Calculated properties

Task: estimate the DFT-HSE06 result for an O vacancy in amorphous In-Ga oxide (In:Ga = 1:1) (mean over 8 sites with 1 In + 2 Ga around the O site) (remark: a learned potential made the glass; not checked against measurements).
Answer: lowest single-hop barrier (charge +2, the vacancy moves) 0.82 eV

Task: estimate the ωB97X-D3(BJ) result for the homogeneous gas reaction in which TaF5 and SiH2Cl2 swap ligands to yield TaHF4 and SiHCl2F.
Answer: Ta-H distance (new bond in the first product) 1.75 Å, Ta-H Mayer bond order (new bond in the first product) 0.98, Hirshfeld charge on the Ta in the first product 0.94 e, Si-F distance (new bond in the second product) 1.59 Å, Si-F Mayer bond order (new bond in the second product) 1.15 and Hirshfeld charge on the Si in the second product 0.43 e

Q: What does DFT-PBEsol give for tetragonal (P42/nmc) ZrO2 doped with Nb on 12.5% of the cation sites and charge-compensating vacancies on 3.12% of the cation sites (stress-free, one quasi-random Zr27Nb4O64 cell) (remark: not checked against measurements; the tetragonal cell is distorted, and is tetragonal only on average)?
A: The mean optical permittivity is 5.69.

Q: What does DFT-HSE06 give for a Si interstitial in diamond cubic silicon [Fd-3m, No. 227] (charge +1, spin 1/2, about C3v symmetry, nucleus: Si with 4 Si at 2.35 to 2.39 Å, 5.19 Å from the atom with the most spin) (remark: this charge is never the stable one)?
A: The net spin on the atom (in its Voronoi cell) is 0.016 electrons, the net s spin on the atom (in its PAW sphere) is 0.001 electrons and the net p spin on the atom (in its PAW sphere) is 0.006 electrons.

Q: What does transition-state theory on r2SCAN+rVV10 with RPBE's prefactor give for Co adatom (single) on Co(0001), top layer Co_3Si in composition (remark: not checked against measurements; the added element's arrangement is assumed; only a scale, as the barrier is under 3 kT)?
A: The rate per path of hopping in the easiest direction (250 °C) is 1.6e+11 s⁻¹ and the rate per path of hopping in the easiest direction (400 °C) is 3.1e+11 s⁻¹.

Q: What does r2SCAN+rVV10 give for the reaction N-H* + MoO2Cl2 → N-MoO2Cl* + HCl at a full inhibitor layer of pivalic acid (bound by tBuCOOH + NH2* → C5H9O2* + NH3; 3.4 per nm²) on a-Si3N4 with an areal density of 4.3 per nm² for NH2 and 4.3 per nm² for NH (1.16 nm² cell) (remark: not checked against measurements; from a constrained structure, not a true saddle; its edge-sharing tetrahedra may be unusually reactive; one patch of a glass that a learned potential made; the slab has a lower form)?
A: The transition-state energy (relative to the separated reactants) is 2.94 eV and the activation barrier (from the adsorbed state) is 3.28 eV.

Task: estimate the r2SCAN + dilute-defect thermodynamics result for Zr4Al3 [P6/mmm] (0.2 at.% excess Al) (remark: this method missed its lab check on diffusion in compounds; a lower path may exist).
Answer: effective activation energy at 300 °C of diffusion by the Al vacancy, formation plus migration (along c) 9.81 eV, effective activation energy at 300 °C of diffusion by the Al interstitial, formation plus migration (along c) 4.52 eV and effective activation energy at 300 °C of diffusion by the Zr interstitial, formation plus migration (along c) 6.50 eV

Task: estimate the DFT-HSE06 result for Ge on Hf's site in HfZrO4 [Pc] (polar orthorhombic phase, Hf and Zr in alternate (001) planes, charge +1, spin 1/2, about C1 symmetry, nucleus: Hf with 7 O at 2.09 to 2.25 Å, 3.7 Å from the atom with the most spin) (remark: the isotropic part lacks core polarization).
Answer: isotropic ¹⁷⁷Hf hyperfine coupling a -7.84 MHz and axial ¹⁷⁷Hf hyperfine coupling b (A∥ = a + 2b) 0.21 MHz